Computed values

* ScFe<sub>4</sub>Zn (space group F-43m): r²SCAN with spin–orbit coupling spin-only saturation magnetization μ₀M_s 1.26 T
* ScTiCu<sub>4</sub>Sn<sub>2</sub> (space group P4/mmm): r2SCAN calculated band gap in the presence of spin-orbit coupling 0.00 eV